Computed values

Compound; Case; Functional; Remark; Energy of the heaped or upright form less the flat-lying form [eV]
a 6-atom Co cluster on monolayer WS2; unreacted with the surface; HSE06+D3(BJ)//r²SCAN+rVV10; "the same calculation in r2SCAN+rVV10 missed its lab check; rests on an intact structure that is metastable against reacting with the surface; the program warned about an electronic state"; -0.18
Rh_6/β-Si₃N₄(101̄0) with surface NH₂ and NH densities of 4.5 and 4.5 nm⁻², respectively; unreacted with the surface; PBEsol; "the same calculation in r2SCAN+rVV10 missed its lab check; an atom lies within the surface; a lower flat form between the capping groups may have been missed"; -2.79
W4 cluster adsorbed on monolayer WSe₂; unreacted with the surface; r²SCAN+rVV10; this method missed its lab check; -0.75
6-atom Ir cluster on α-cristobalite SiO₂(101) at 4.9 F nm⁻²; unreacted with the surface; PBEsol; "the same calculation in r2SCAN+rVV10 missed its lab check; rests on an intact structure that is metastable against reacting with the surface; the flat form isn't level"; -1.18
cluster of 5 Rh atoms on the clean rutile TiO₂(110) surface; unreacted with the surface; rev-vdW-DF2; "the same calculation in r2SCAN+rVV10 missed its lab check; depends on the slab's thickness"; -1.12
nickel cluster (n = 3) on a bare GaN(101̄0) substrate; unreacted with the surface; rev-vdW-DF2; the same calculation in r2SCAN+rVV10 missed its lab check; 0.83
a 5-atom Mg cluster on W(110); unreacted with the surface; r²SCAN+rVV10; this method missed its lab check; 1.58
a 6-atom Ni cluster on bare MgO(100); unreacted with the surface; PBEsol; "the same calculation in r2SCAN+rVV10 missed its lab check; the flat form isn't level"; -1.76
Rh_6 on TiN(111):O, with O in all sites of the next N layer; unreacted with the surface; r²SCAN+rVV10; "this method missed its lab check; rests on an intact structure that is metastable against reacting with the surface; its magnetic state differs between methods; an idealized termination"; -1.78
a 3-atom In cluster on Si(111), with one H on each top Si atom; unreacted with the surface; r²SCAN+rVV10; "this method missed its lab check; rests on an intact structure that is metastable against reacting with the surface"; 0.05
Mo5 cluster adsorbed on monolayer MoSe₂; unreacted with the surface; PBEsol; "the same calculation in r2SCAN+rVV10 missed its lab check; the flat form isn't level"; -1.64
In cluster with 6 atoms on Ru(0001); unreacted with the surface; PBEsol; "the same calculation in r2SCAN+rVV10 missed its lab check; a larger cell may hold a lower, longer shape; the heaped form may be barely stable, or a saddle"; 1.33
a 6-atom Al cluster on Pt(111); unreacted with the surface; RPBE; "the same calculation in r2SCAN+rVV10 missed its lab check; rests on an intact structure that is metastable against reacting with the surface"; 1.39
Cu_4 on clean W-terminated WC(0001); unreacted with the surface; PBEsol; the same calculation in r2SCAN+rVV10 missed its lab check; 1.02
supported Ru_4 cluster on a graphene sheet; unreacted with the surface; PBEsol; the same calculation in r2SCAN+rVV10 missed its lab check; -0.17
Ta cluster of 6 atoms on the hydroxylated α-Al₂O₃(0001) surface, with 15.3 bridging OH per nm²; unreacted with the surface; r²SCAN+rVV10; "this method missed its lab check; may include a change of the surface itself; rests on an intact structure that is metastable against reacting with the surface; the flat form isn't level"; -3.69
Co cluster with 6 atoms on Ta(110); unreacted with the surface; RPBE; "the same calculation in r2SCAN+rVV10 missed its lab check; its magnetic state differs between methods"; 1.07
copper cluster (n = 6) on a bare RuO₂(110) substrate; unreacted with the surface; PBEsol; "the same calculation in r2SCAN+rVV10 missed its lab check; the slab's magnetism may be an artefact"; 0.01
a 3-atom Al cluster on bare Ge(100), with buckled dimers (p(2×2)); unreacted with the surface; rev-vdW-DF2; "the same calculation in r2SCAN+rVV10 missed its lab check; may include a change of the surface itself"; 1.41
Sn cluster with 5 atoms on Mo(110); unreacted with the surface; RPBE; the same calculation in r2SCAN+rVV10 missed its lab check; 1.04
6-atom Cu cluster on clean W₂N(001) in the tetragonal β-Mo₂N structure type; unreacted with the surface; RPBE; "the same calculation in r2SCAN+rVV10 missed its lab check; the surface is metastable, as it has a lower form; the flat form isn't level"; 2.22
a 4-atom Pd cluster on bare AlN(10-10); unreacted with the surface; HSE06+D3(BJ)//r²SCAN+rVV10; the same calculation in r2SCAN+rVV10 missed its lab check; 0.37
cluster of 5 Mo atoms on the bare monoclinic HfO₂(1̄11) surface; unreacted with the surface; rev-vdW-DF2; the same calculation in r2SCAN+rVV10 missed its lab check; -0.79
Sb_6 on 2D hexagonal BN (monolayer); unreacted with the surface; r²SCAN+rVV10; this method missed its lab check; -1.91